Computed values

aqueous [Cu(H2NSO3)(H2O)5]⁺ ion, octahedral, doublet, ligand bound by 1 amide N; ligand, in any protonation state: sulfamate
functional: B3LYP-D4/C-PCM with no outer waters
highest harmonic wavenumber: 3842 cm-1